Q: What does LDA on r2SCAN+rVV10 geometries give for the 180° polarization domain wall on the (110) plane of orthorhombic ZrO$_2$ (space group No. 29, Pca2_1) (with the tetragonal pattern kept and the polar layers in register) (remark: not checked against measurements)?
A: The wall energy is 287.1 mJ/m² and the barrier for the whole wall to move one step (with oxygen staying in its cation tetrahedron) is 40.2 mJ/m².

Task: estimate the LDA on r2SCAN+rVV10 geometries result for the 180° domain wall on (010) in polar orthorhombic (Pca21) Hf0.929Si0.071O2 (with the tetragonal pattern reversed and the polar layers in register, which is locally Pbca, one random arrangement of 168 sites) (remark: not checked against measurements).
Answer: wall energy -11 mJ/m²

Task: estimate the PBEsol result for the 180° polarization domain wall on the (110) plane of orthorhombic Hf$_{0.75}$Zr$_{0.25}$O$_2$ (space group No. 29, Pca2_1) (with the tetragonal pattern kept and the polar layers shifted by half a cell, cations ordered with one Zr in each 12-atom cell) (remark: not checked against measurements).
Answer: wall energy 396.2 mJ/m², barrier for the whole wall to move one step (with oxygen staying in its cation tetrahedron) 32.6 mJ/m² and change in polarization across the wall (with oxygen staying in its cation tetrahedron) 108.8 μC/cm²

Q: What does LDA on r2SCAN+rVV10 geometries give for the 180° DW on (21-30) in wurtzite-type ZnO (kinked IDB*, kink spacing 2½ cells, migrating by kink motion, +2% biaxial strain perpendicular to the polar axis) (remark: not checked against measurements)?
A: The wall energy is 183.9 mJ/m² and the barrier for the whole wall to move one step is 71.3 mJ/m².

Task: estimate the r2SCAN+rVV10 result for the 180° DW on (31-40) in wurtzite-type ZnS (kinked IDB*, kink spacing 3½ cells, migrating by kink motion, +4% biaxial strain perpendicular to the polar axis) (remark: not checked against measurements).
Answer: wall energy 133.6 mJ/m², barrier for the whole wall to move one step 50.5 mJ/m², field that removes the barrier for the whole wall to move at 0 K 18 MV/cm and change in polarization across the wall 116.5 μC/cm²

Q: What does LDA on r2SCAN+rVV10 geometries give for the 180° polarization domain wall on the (010) plane of orthorhombic Hf$_{0.875}$Ti$_{0.125}$O$_2$ (space group No. 29, Pca2_1) (no phase flip of the tetragonal pattern, polar layers coincident across the wall, a single random decoration of 216 lattice sites) (remark: not checked against measurements)?
A: The wall energy is 356 mJ/m² and the mean barrier for the wall to move one step, held flat (with oxygen staying in its cation tetrahedron) is 84 mJ/m².

Q: What does LDA on r2SCAN+rVV10 geometries give for the 180° DW on (10-10) in wurtzite-type Al$_{0.574}$Mg$_{0.213}$Zr$_{0.213}$N (IDB* zigzag inversion boundary, a single random decoration of 216 lattice sites) (remark: not checked against measurements)?
A: The wall energy is 172 mJ/m².

Q: What does r2SCAN on r2SCAN+rVV10 geometries give for the (100) boundary between ferroelectric domains with polarizations 180° apart in tetragonal PbTi$_{0.583}$Zr$_{0.417}$O$_3$ (single random configuration of 180 sites) (remark: not checked against measurements)?
A: The wall energy is 142 mJ/m².

Q: What does LDA on r2SCAN+rVV10 geometries give for the 180° polarization domain wall on the (100) plane of orthorhombic Hf$_{0.5}$Zr$_{0.5}$O$_2$ (space group No. 29, Pca2_1) (with the tetragonal pattern kept and the polar layers shifted by half a cell, cations ordered in planes that alternate along c, at -2% biaxial strain across the polar axis) (remark: not checked against measurements)?
A: The wall energy is 495.4 mJ/m².

Q: What does r2SCAN give for the 180° domain wall on (110) in polar orthorhombic (Pca21) HfO2 (with the tetragonal pattern reversed and the polar layers in register) (remark: not checked against measurements)?
A: The wall energy is 184.7 mJ/m², the barrier for the whole wall to move one step (with oxygen staying in its cation tetrahedron) is 616.2 mJ/m² and the change in polarization across the wall (with oxygen staying in its cation tetrahedron) is 104.2 μC/cm².

Q: What does LDA on r2SCAN+rVV10 geometries give for the 180° DW on (10-10) in wurtzite-type MgTe (zigzag inversion domain boundary of IDB* type, (0001) biaxial strain of +3%) (remark: not checked against measurements)?
A: The wall energy is 52.4 mJ/m² and the barrier for the whole wall to move one step is 115.2 mJ/m².

Q: What does r2SCAN give for the 180° domain wall on (10-10) in wurtzite AlN (the zigzag inversion boundary IDB*, at -3% biaxial strain across the polar axis) (remark: not checked against measurements)?
A: The wall energy is 277.5 mJ/m², the barrier for the whole wall to move one step is 731.6 mJ/m² and the change in polarization across the wall is 298.6 μC/cm².

Task: estimate the r2SCAN+rVV10 result for the 180° DW on (21-30) in wurtzite-type CuI (kinked IDB*, kink spacing 2½ cells, migrating by kink motion, -3% biaxial strain perpendicular to the polar axis) (remark: not checked against measurements; a lower form on the path isn't counted).
Answer: wall energy -28.9 mJ/m²

Q: What does r2SCAN+rVV10 give for the 180° DW on (11-20) in wurtzite-type Al$_{0.250}$In$_{0.750}$N (armchair inversion domain boundary, single random configuration of 240 sites) (remark: not checked against measurements)?
A: The wall energy is 281 mJ/m² and the mean barrier for the wall to move one step, held flat is 269 mJ/m².

Task: estimate the HSE06 on r2SCAN+rVV10 geometries result for the 180° DW on (10-10) in wurtzite-type Al$_{0.741}$Zn$_{0.130}$Hf$_{0.130}$N (IDB* zigzag inversion boundary, a single random decoration of 216 lattice sites) (remark: not checked against measurements).
Answer: wall energy 176 mJ/m² and mean barrier for the wall to move one step, held flat 364 mJ/m²

Q: What does r2SCAN on r2SCAN+rVV10 geometries give for the 180° polarization domain wall on the (010) plane of orthorhombic Hf$_{0.875}$Ti$_{0.125}$O$_2$ (space group No. 29, Pca2_1) (inverted tetragonal order, polar layers lined up across the wall, wall region of Pbca type, single disorder realization, 168 sites) (remark: not checked against measurements)?
A: The wall energy is -9 mJ/m² and the mean barrier for the wall to move one step, held flat (with oxygen crossing the cation plane) is 230 mJ/m².